Simulation summary

r2SCAN meta-GGA gives a nearest-neighbor Ga_Si–Cl_C pair in 4H-carborundum (4H polytype, charge +1, Cs symmetry) an interatomic distance d_Cl–Si from the defect Cl, averaged over 2 adjacent Si atoms of 2.226 Å and a total magnetic moment (spin contribution) of 1 Bohr magnetons.